Calculated properties

When Cu₂Pt₃ (space group P3m1) is calculated with r²SCAN, the net moment is 0.0 μB/atom.